Simulation summary

1. a-InGaZnO$_4$, H atom (of a hydroxyl; nearest O at 0.983 and 1.80 Å; its O has Ga at 2.02 Å (which has 5 O), In at 2.28 Å (6 O), In at 2.33 Å (5 O)) at interstitial H (charge +1; as a hydroxyl; nearest metals In at 2.5 Å, In at 2.7 Å, In at 2.7 Å, Ga at 2.7 Å and Ga at 2.8 Å): LAK on r2SCAN geometries (remark: such values missed their lab check, which had only other elements; a learned potential made the glass) ²H NMR quadrupolar coupling parameter C_Q 0.239 MHz, quadrupolar asymmetry parameter η$_Q$ 0.07